At the r2SCAN level, a (111)-oriented surface of MnAgS₂ (I4̄2d, no. 122) shows a surface energy of 0.50 J m⁻². According to r2SCAN+rVV10, a (001)-oriented surface of Ni₁₂Ge₃Se₂ (I4̄m2, no. 119) (non-spin-polarized) has a surface energy of 0.45 J m⁻².